DFT results

Formula, Case, Method, Remark, Result
"Zr-substituted In₂O₃ (Ia-3, 6.25% of the In sublattice, dopant concentration 1.9×10²¹ cm⁻³)", "periodically repeated neutral dopants, site with 6 O neighbors and point symmetry 2, r2SCAN lattice constants of the pristine host, no SOC", DFT-r2SCAN, "not checked against measurements; another form is close in energy, and other methods may prefer it", band velocity renormalization v/v_undoped at the Fermi surface (corrected for Brillouin-zone folding) 0.95; spectral weight of the unfolded band at the Fermi surface 93 %; zirconium admixture in the band at the Fermi energy 2.1 %; pre-doping band weight on the replaced atom at EF 3.4 %
aq. reaction producing SiF(SiH₃)₃ + H₂O from HF + Si(OH)(SiH₃)₃, "undissociated solutes at 1 mol L⁻¹ in pure water, no explicit solvent molecules", ωB97M-V/C-PCM//B3LYP-D4, checked against only a few measurements, Gibbs free energy change for the reaction at 25 °C -28.6 kJ/mol
clean α-Al₂O₃(0001) surface, "surface Al atom (bonded to 3 O, and to O of the adsorbate; 0.1 Å above the adsorbate-free surface's top heavy atom; one of 3 alike) beside intact adsorbed W(CO)6, θ = 0.73 nm⁻²", r²SCAN on r²SCAN+rVV10 geometries, -, "initial-state Bader charge of Al (no core hole) 2.47 e; Bader atomic charge q(Al) in the core-hole final state, hole charge counted 2.94 e"
NH₂NH* → NHNH* + H* on Rh(111), -, RPBE//rev-vdW-DF2, not checked against measurements, ΔE_rxn (species adsorbed separately) 0.29 eV
"hydroxylated monoclinic HfO2(-111), with 2.3 terminal OH and 2.3 bridging OH per nm²", "Cl atom (bonded to Ta, and to Hf of the surface; Cl-Ta 2.53 Å, Cl-surface Hf 2.89 Å) of intact adsorbed TaCl5, coverage 0.76 per nm²", PBEsol ΔSCF on r²SCAN+rVV10 geometries, "its lab check passed, but had no case like this; a bond of the surface opens", chlorine 2p3/2 ionisation energy referred to the adsorbate-free surface's vacuum level after calibration against a single measured line 203.77 eV
"amorphous mixed oxide of indium, gallium and zinc in the atomic proportions 3:1:1", "O atom (bonded to 2 In and 2 Zn at 2.01 to 2.15 Å), defect-free quenched configuration #2", DFT-r2SCAN, such values missed their lab check; a learned potential made the glass, ¹⁷O NMR quadrupolar coupling parameter C_Q 2.43 MHz; EFG asymmetry parameter η 0.80
Si₃N₄/Si(001), Si atom (bonded to 3 Si at 2.43 to 2.50 Å; 2.5 Å from the defect's centre; 2.0 Å into the Si from the interface) at a Si vacancy with added 2 H (charge -1; spin moment 1 μB; 4.3 Å into the Si from the interface) in a stack, PBEsol ΔSCF on HSE06 geometries, atoms' shifts narrowly missed their lab check; one small model of the interface; the frozen core made Si's shifts 12% too large in test molecules, "silicon 2p chemical shift excluding final-state screening, referred to the average photoemission line inside the Si without the defect -0.14 eV; Si 2p XPS shift, screening part (ref. average peak position inside defect-free silicon) -0.33 eV"
monolayer h-BN, "etch step ClF3(g) → ClF2 (near the surface, with no covalent bond to it) + F (on 1 B), where the ClF2 is held as an anion (ClF3 breaking its Cl-F bond), simulation box with 1.35 nm² in-plane area", r²SCAN+rVV10, -, "μ⊥(products adsorbed) − μ⊥(initial surface) per cell, positive toward the vacuum -0.90 e Å"
polar orthorhombic (Pca21) ZrO2 with Gd on 3.12% of the cation sites and Nb on 3.12% of the cation sites, "stress-free, one quasi-random Zr30GdNbO64 cell, uniform polarization reversal through the tetragonal structure", r²SCAN+rVV10, -, mean anion displacement relative to the cations 0.575 Å; path-averaged dynamical charge of the anion -1.97 e
bond-breaking step that turns adsorbed AlCl₂F into adsorbed AlClF plus chlorine adatom on Al/Ir-terminated IrAl(110), -, harmonic transition-state theory on rev-vdW-DF2, this method missed its lab check on barriers, "decadic logarithm of the forward rate coefficient in s⁻¹ at 200 °C 8.9; decadic logarithm of the forward rate coefficient in s⁻¹ at 300 °C 9.6; decadic logarithm of the forward rate coefficient in s⁻¹ at 400 °C 10.0; lg(k_rev/s⁻¹) at 300 °C, site-normalised, unit coverages 9.3; log10 γ at 300 °C, γ = reaction probability per gas-surface collision 0.0"
α-cristobalite SiO2(101) with 4.9 single silanols per nm², "reaction O-H* + SiMe3(NEt2) → O-SiMe3* + HNEt2 (first ligand exchange), 1.63 nm² cell", HSE06-D3(BJ)//r²SCAN+rVV10, not checked against measurements, "E_ads before reaction (negative = bound) -1.03 eV; reaction energy with both reactants and products at infinite separation -1.12 eV; E_rxn with the gaseous product still adsorbed, relative to the separated reactants -1.55 eV; product desorption energy 0.43 eV"
bare Co(0001), "reaction [C2H3O2]* + Hf(NMe2)4 → NMe2* + [C2H3O2]Hf(NMe2)3* (Hf(NMe2)4 = tetrakis(dimethylamido)hafnium) at a full inhibitor layer of acetic acid (bound by AcOH → C2H3O2* + ½ H2; 6.8 per nm²), 1.47 nm² cell, gas at 10 Pa", transition-state theory on optB88-vdW//r²SCAN+rVV10, "not checked against measurements; from a constrained structure, not a true saddle; the final products' energy is unknown; with estimated vibrations", "log10 of the site-normalised net rate (s⁻¹) at 150 °C, parallel reactions not considered -33.4; log10 of the site-normalised net rate (s⁻¹) at 250 °C, parallel reactions not considered -28.1; log10 of the site-normalised net rate (s⁻¹) at 350 °C, parallel reactions not considered -24.4"
bare TiN(100), "reaction Ru(C6H6)(chd) → Ru(chd)* + C6H6* (Ru(C6H6)(chd) = (benzene)(1,3-cyclohexadiene)ruthenium) at a full inhibitor layer of butanethiol (bound by BuSH → C4H9S* + ½ H2; 5.6 per nm²), 1.78 nm² cell, gas at 10 Pa", transition-state theory on rev-vdW-DF2//r²SCAN+rVV10, "not checked against measurements; from a constrained structure, not a true saddle; its electronic state is in doubt; the final products' energy is unknown; the inhibitors move aside, over an unknown barrier; the reference layer relaxed to a lower form; with estimated vibrations", "log10 of the site-normalised net rate (s⁻¹) at 150 °C, parallel reactions not considered -75.3; log10 of the site-normalised net rate (s⁻¹) at 250 °C, parallel reactions not considered -61.1; log10 of the site-normalised net rate (s⁻¹) at 350 °C, parallel reactions not considered -51.5"
polar orthorhombic (Pca21) ZrO2 with Mg on 3.12% of the cation sites and compensating vacancies on 1.56% of the O sites, "(111) film at +2% biaxial strain, one quasi-random Zr31MgO63 cell", HSE06 on r²SCAN+rVV10 geometries, not checked against measurements, computed VBM–CBM gap (counting any defect levels) 5.15 eV
clean Mo(110), "reaction acetone → C3H5O* + H* (by C-H scission), 1.12 nm² of surface per supercell", r²SCAN+rVV10, -, dTS(C–H) of the bond cleaved in the reaction 1.51 Å; lower bound on the saddle-point imaginary frequency 950 cm^-1; zero-point correction to the activation energy measured from the separated reactants -0.13 eV
substitutional F at the O site in a-InGaZnO with In:Ga:Zn = 1:1:4, site-averaged, DFT-HSE06, a learned potential made the glass; not checked against measurements; the sites that gave a value needn't be typical, "reaction energy for filling the oxygen vacancy with ½F₂ (charge state 0 → +1, Fermi level at the CBM, negative if favorable) -4.27 eV; reaction energy for filling the oxygen vacancy with ½F₂ (charge state +2 → +1, Fermi level at the CBM, negative if favorable) -4.73 eV"